DFT results

sapphire (aluminum(III) oxide), interstitial Ru atom (Ru_i), charge -1, spin 1/2, about C1 symmetry, nucleus: Ru with 4 O at 2.01 to 2.52 Å and 3 Al at 2.19 to 2.28 Å, part of the defect and with the most spin by DD-PBE0 on HSE06 geometries (remark: not checked against measurements; this charge is never the stable one) -> ¹⁰¹Ru quadrupole coupling constant CQ -175 MHz